At the optB88-vdW//rev-vdW-DF2 level, the step in which adsorbed CH$_{3}$C(O)CHCHCHCH and adsorbed O react to give adsorbed CH$_{2}$C(O)CHCHCHCH and adsorbed OH on Rh(111) (remark: not checked against measurements) shows a reaction energy (each species adsorbed separately) of 0.05 eV. At the rev-vdW-DF2 level, the reaction AlH3F* → AlH2F* + H* on Al-terminated RuAl(100) (remark: this method puts whole depositions too far uphill) shows a reaction energy (each species adsorbed separately) of 0.61 eV. According to HSE06-D3(BJ) on r2SCAN+rVV10 geometries, one Cl2 molecule on free-standing monolayer h-BN with a six-atom hole (one ring) whose 6 rim atoms each carry one H (remark: r2SCAN+rVV10 missed its lab check on the few such cases measured; bonds of the sheet break open; the molecule pulls one of the sheet's atoms from its place; HCl comes free of the sheet; one such state, which may not be the lowest) has an energy relative to the free gas (dissociated) of -2.54 eV. At the LAK on r2SCAN geometries level, an O atom (bonded to 2 In and 1 Ga; 3.81 Å from the defect) at an O vacancy (charge +2; the missing O was bonded to 2 In and 2 Ga; nearest metals In at 2.2 Å, Ga at 2.4 Å, In at 2.5 Å, Ga at 2.6 Å and Ga at 3.4 Å) in amorphous indium-gallium oxide (3:1 In:Ga) (remark: such values missed their lab check; a learned potential made the glass; includes a lasting rearrangement of the glass) shows a quadrupole coupling C_Q of ¹⁷O of 4.09 MHz. At the DD-PBE0 + transition-state theory with r2SCAN prefactors level, H_i defect in amorphous In-Ga-Zn oxide, cation ratio In:Ga:Zn = 1:3:2 (simulation cell of 168 atoms, sample ID 6) (remark: a learned potential made the glass; the activation energy is too high, to judge by measurements) shows a log10 of the defect's diffusivity in cm²/s (charge +1, at 100 °C) of -16.4, a log10 of the defect's diffusivity in cm²/s (charge +1, at 200 °C) of -13.0, a log10 of the defect's diffusivity in cm²/s (charge +1, at 300 °C) of -10.8 and a log10 of the defect's diffusivity in cm²/s (charge +1, at 400 °C) of -9.3. According to rev-vdW-DF2, the dissociation of adsorbed CH$_{3}$N(C)CH$_{2}$ into adsorbed CH$_{3}$N(C)CH and H on W(110) (remark: not checked against measurements) has a reaction energy (each species adsorbed separately) of -0.45 eV. At the r2SCAN level, H at an interstitial site in TiAl (space group P4/mmm, tetragonal) (energetically preferred site, H with 2 Al and 4 Ti neighbors) (remark: run without spin, though r2SCAN would give the crystal moments) shows a Bader charge of H of -1.00 e and a Bader volume of H of 6.4 Å³. According to HSE06 on r2SCAN geometries, an O atom (bonded to 2 In, 1 Ga and 1 Zn; 3.50 Å from the defect) at an O vacancy holding one H (charge -1; as H on metal; the missing O was bonded to 1 In, 1 Ga and 1 Zn; nearest metals Zn at 1.8 Å, In at 1.8 Å, In at 2.8 Å, In at 2.9 Å and Ga at 3.1 Å) in amorphous InGaZnO_x (In/Ga/Zn molar ratio 4/2/3) (remark: such values missed their lab check; a learned potential made the glass; metals trap two of the electrons, and in HSE06 such forms are almost never as stable as charge +1) has a quadrupole coupling C_Q of ¹⁷O of 3.38 MHz. At the HSE06 level, Ca-substituted m-phase HfO$_{2}$ (P21/c) with a Ca cation fraction of 9.38% and a compensating O-vacancy fraction of 4.69% (zero external stress, random alloy modelled by one Hf$_{29}$Ca$_{3}$O$_{61}$ SQS) (remark: not checked against measurements) shows a mean optical permittivity of 4.08. At the ωB97M-V//r2SCAN+rVV10 level, the reaction SnCl4(g) + H* → SnCl3* + HCl(g) (exchange with a surface group; the two bonds swap partners) at a surface Si atom on H-covered Si(001)-2×1 (2.36 nm² cell) (remark: not checked against measurements) shows an adsorption energy before reaction (negative if bound) of -0.49 eV. At the transition-state theory on rev-vdW-DF2//r2SCAN+rVV10 (no better than guessing on published processes) level, the initial uptake of bis(ethylcyclopentadienyl)ruthenium after the inhibitor 1-hexyne (100 Pa; a layer with a one-molecule gap in each cell wherever it stays) on bare Ru(0001) versus methylated amorphous SiO2 (a model of SiOCH), with 2.8 Si-CH3 and 1.4 OH per nm² (precursor at 10 Pa) (remark: this method missed its lab check on sticking probabilities; first steps on ideal surfaces, not a film's selectivity; one patch of a glass that a learned potential made; the slab may have a lower form; this approach missed its lab check on selectivity; uptake on Ru(0001) is rough; uptake on SiOCH may be too high) shows a log10 of the uptake rate on Ru(0001) over that on SiOCH (250 °C) of -8.2 and a log10 of the uptake rate on Ru(0001) over that on SiOCH (350 °C) of -7.7. According to DD-RSH-CAM, Fe on the Al site in ordered In$_{0.125}$Al$_{0.875}$N (space group Cm, monoclinic) (ordered alloy, Wyckoff position 2a, coordinated by 4 N at an average distance of 1.91 Å) (remark: this method missed its lab check on levels) has an emission width at 300 K (hole capture at charge -1) of 0.62 eV. According to RPBE//r2SCAN+rVV10, the reaction Hf* + 4 F* → Hf vacancy + HfF4(g) at a top Hf atom (originally bonded to 6 F) on HfF$_{4}$ (100) (A = 1.52 nm² per surface cell) (remark: not checked against measurements) has a desorption energy of the etch product of 0.81 eV. At the r2SCAN+rVV10 on rescaled rev-vdW-DF2 geometries level, substitutional B on one Si site 1.9 Å below the Si-terminated TaSi$_{2}$(10$\bar{1}$2) surface (B does not stay on-site when relaxed) (remark: the same calculation in rev-vdW-DF2 missed its lab check on pure metals) shows a substitution energy (B taken from gaseous BH3 minus 3/2 H2, Si returned to solid Si) of 0.39 eV and a segregation energy (from the like site 4.2 Å deep, negative if this site is favored) of -0.16 eV. According to r2SCAN+rVV10, polar orthorhombic (Pca21) ZrO2 with Mn on 3.12% of the cation sites and compensating vacancies on 1.56% of the O sites (stress-free, one quasi-random Zr31MnO63 cell, single domain, axis 1 the long one and 3 along the polarization as counted from fluorite) (remark: not checked against measurements) has a piezoelectric constant e33 of -1.48 C/m², a piezoelectric constant e31 of -1.49 C/m², a piezoelectric constant e32 of -1.84 C/m², a piezoelectric constant e15 of -0.22 C/m² and a piezoelectric constant e24 of 0.70 C/m². At the B2GP-PLYP-D3(BJ)//ωB97X-D3(BJ) level, the gas-phase ion-pair formation e⁻ + AlMe3(NH3) → AlMe3⁻ + NH3⁺ + e⁻ (remark: not checked against measurements) shows a thermochemical threshold energy at 0 K of 11.14 eV.